First-principles data

Compound  Space group  Case  Theory  Remark  Rigid ΔW_sep per Cd atom (doped minus pure crystal) [eV]  Maximum traction under rigid separation (estimated at the r2SCAN peak-traction opening) [GPa]  Estimated change in peak cohesive stress (σ_max − σ_max,pure)/σ_max,pure at the r2SCAN peak-traction opening [%]
Rh  Fm-3m  cleavage through a sheet of Cd on Rh sites in the (111) plane, 4.0 Cd per nm² or 1 per 4 primitive cells of the plane, neutral cell, cut between atomic planes 2.19 Å apart  PBEsol on rescaled r2SCAN geometries  not checked against measurements; may be of another magnetic state  -0.87  33.1  -12.5